DFT results

Compound & Space group & System & Theory & Remark & Result \\
\hline
Cs₃H₂F & I4/mmm & - & DFT-LDA & - & cell volume per atom 26.6 Å^3/atom \\
CrMo₂ & P3̄m1 & (0001) surface plane, 10.6-Å-thick slab & GGA-PBEsol & - & surface energy per unit area 3.22 J m⁻² \\
Mg3Cd4S6Se & Cm & As substituting for S (site 2 of 6), 1 in 12 & DFT-LDA & - & net spin magnetic moment per cell 1 Bohr magnetons; maximum site-projected spin moment 0.554 Bohr magnetons \\
Ta2PtAl3 & R-3m & neutral N interstitial, 24-atom cell, from the pure elements & r2SCAN+D3(BJ)-ATM & - & E_f 0.45 eV \\
BiAgBa & P6̄m2 & neutral Bi vacancy, supercell size: 24 atoms & HSE & - & density of states N(E) averaged over approximately E_F ± 0.4 eV 0.220 states/eV per atom \\
WSO₂ & P4/mmm & - & GGA-PBEsol & - & incompressibility 181 GPa \\
Cs2PdTe2 & Immm & (010) surface, 12.3 Å film & SevenNet-0 (machine-learned potential) & - & surface energy per unit area 0.17 J m⁻² \\
Ga₃Pt₄Sr₂As & C222 & neutral Pt self-interstitial, vs. pure elements, 30 atoms/cell & SevenNet-0 (machine-learned potential) & doubtful: it relaxed to a cell whose proportions differ from the given one's by over 8% & E_f 0.06 eV \\